Calculated properties

Q: What does DFT-PBE give for Mo3Si [Pm-3n] (on the lattice of Cr3Si)?
A: The computed E_gap is 0.00 eV.

Task: estimate the DFT-PBEsol result for CsFeS2 [Immm] (-3% biaxial strain in the (001) plane).
Answer: computed E_gap 0.63 eV

Q: What does DFT-PBEsol give for FeCo3PtNi3 intermetallic [Pmm2]?
A: The mean atomic volume is 11.2 Å^3/atom.

Task: estimate the SevenNet-l3i5 (machine-learned potential) result for Sc2PbSnO6 (scandium lead tin oxide) [Pmm2] (remark: without LO-TO splitting).
Answer: ω_max(Γ) 612 1/cm

Q: What does r2SCAN+rVV10 give for TaWS4 (tantalum tungsten sulfide) [P-6m2] (-1.5% biaxial strain in the (0001) plane)?
A: The near-Fermi-level density of states (DOS, window half-width ≈ 0.2 eV) is 0.367 states/eV per atom.

Task: estimate the vdW-DF-C09 result for Sr2HfZrO6 [P4/mmm].
Answer: ΔEf -3.73 eV atom⁻¹

Task: estimate the GFN1-xTB (tight binding) result for ordered Ge0.125Si0.875 [P-43m] (+1% uniaxial strain along [111]).
Answer: mean atomic volume 22.4 Å^3/atom

Experiment gives Ag (Fm-3m) a bulk modulus of 103.6 GPa.
Task: estimate the DFT-PBEsol result for Ag [Fm-3m].
Answer: bulk elastic modulus 119 GPa

Q: What does MACE-MPA-0 (machine-learned potential) give for MnFeNi6 [Cmmm] (-1.5% biaxial strain in the (001) plane)?
A: The mean atomic volume is 11.1 Å^3/atom.

Task: estimate the MACE-MPA-0+D3(BJ) (machine-learned potential) result for KNaSeO4 [P-3m1] (remark: without LO-TO splitting).
Answer: ω_max(Γ) 900 1/cm

Q: What does PET-OMat-S (machine-learned potential) give for WCrB8 (tungsten chromium boride) [C2/m]?
A: The ΔEf is -0.16 eV atom⁻¹.

Task: estimate the DFT-PBE result for Co2Ag2Al3 intermetallic [Cm] (+2% uniaxial strain along [001], other dimensions held).
Answer: computed E_gap 0.00 eV

Q: What does DFT-PBE give for YFe3Ga2 intermetallic [P6/mmm]?
A: The computed band gap on the k-point mesh, which may exceed the true gap (0 if below 0.1 eV) is 0.00 eV.

Task: estimate the EAM (force field) result for Cu2Au intermetallic [P63/mmc] (at 6 GPa).
Answer: mean atomic volume 13.1 Å^3/atom

Q: What does DFT-PBEsol give for CuCr2O3 (copper chromium oxide) [C2/m] (on the lattice of CuNi2O3)?
A: The net magnetization is 0.16 μ_B/atom.

Q: What does PET-OMat-S (machine-learned potential) give for HfV4N5 (hafnium vanadium nitride) [I4/m]?
A: The mean atomic volume is 9.6 Å^3/atom.